Calculated properties

AlPd$_{12}$Mg$_{3}$ (No. 123), neutral missing palladium atom ($\mathrm{V_{Pd}}$) (site 5 of 5), 32-atom simulation cell, with respect to the elemental phases
functional: PBEsol
E$_{f}$: 1.33 eV

La2Ir3NiP4 (P-4m2), neutral Ir vacancy (5-fold site), 40-atom cell, from the pure elements
functional: PBEsol
E$_{f}$: 2.17 eV

Zn$_{4}$Mg$_{3}$O$_{7}$ (No. 44), neutral missing zinc atom ($\mathrm{V_{Zn}}$) (site 2 of 2), 28-atom simulation cell, with respect to the elemental phases
functional: PBEsol
E$_{f}$: 5.93 eV

Al$_{8}$Mn$_{4}$La (No. 139), neutral lanthanum self-interstitial ($\mathrm{La_{i}}$), 26-atom simulation cell, with respect to the elemental phases
functional: MACE-MPA-0 (machine-learned potential)
remark: not the ground state; doubtful
E$_{f}$: 5.61 eV

CsLa2CuSe4 (Cmcm), neutral Cs vacancy, 32-atom cell, from the pure elements
functional: PBEsol
E$_{f}$: 3.21 eV

Mg$_{2}$Li$_{4}$SiGe (No. 35), neutral fluorine interstitial ($\mathrm{F_{i}}$), 32-atom simulation cell, with respect to the elemental phases
functional: SevenNet-l3i5 (machine-learned potential)
E$_{f}$: -3.90 eV

ordered Ge$_{0.6875}$Si$_{0.3125}$ (No. 156), neutral missing germanium atom ($\mathrm{V_{Ge}}$) (site 7 of 11), in the silicon-rich limit, using a cell of 48 atoms
functional: PBEsol
E$_{f}$: 2.10 eV

ZrSc$_{3}$O$_{6}$ (No. 11), neutral missing oxygen atom ($\mathrm{V_{O}}$) (site 4 of 6), 40-atom simulation cell, with respect to the elemental phases
functional: r2SCAN
E$_{f}$: 6.39 eV